Within r²SCAN, an O atom (bonded to 1 Ga and 3 Zn; 3.90 Å from the defect) at an O vacancy holding two H (charge 0; as two H on metals; the missing O was bonded to 2 In and 2 Ga; nearest metals Ga at 1.8 Å, In at 2.1 Å, Ga at 2.4 Å, In at 2.5 Å and In at 3.6 Å) in a-InGaZnO4 (cooling rate 270 K/ps) (remark: such values missed their lab check; a learned potential made the glass) is found to have an oxygen-17 quadrupolar coupling C_Q of 2.51 MHz and a quadrupolar asymmetry of 0.74.